According to RPBE at r²SCAN's lattice, Al on Hf's site next to N on O's site in HfO2 in Pca21 (charge +1, at a 3-fold site of O, C1 symmetry) has a bond length N-O (at the defect) of 1.430 Å and a mean distance from Al to 2 O neighbours (for the defect's Al) of 1.847 Å.